B3LYP-D4/C-PCM predicts that Sn–O bond cleavage in Sn(OH)F2-OSn(OH)3 (a cluster model of SnO2) by HF together with H3O⁺ in aqueous solution (3 further explicit waters, etchant at 1 mol/L, its parts already together, a path on which the metal first binds the new group) (remark: this method missed its lab check; the metal has fewer neighbors than in many solids, so may react far more easily than its film; the metal may hold too few waters; ωB97M-V's barriers on metals are below measured ones; forms with a further bridge, which can be much lower, were left out) has a Gibbs energy rise at 25 °C (between the two points that set ωB97M-V's barrier) of 80.0 kJ/mol. r²SCAN+rVV10 gives the band of the O-H stretch of hydrogen-bonded OH bonded to Si (one mode per cell) at the reacting site after the step O-HfBr3* + H2S → O-HfBr2(SH)* + HBr (earlier: HfBr4 binds at O-H and loses Br as HBr) on SiO2(101) (α-cristobalite, 4.9 single silanols/nm²) (1.6 nm² cell) (remark: such values missed their lab check in r2SCAN+rVV10; the product may have lower forms) a harmonic wavenumber of 3406 cm-1 and a harmonic wavenumber with D in place of H of 2483 cm-1.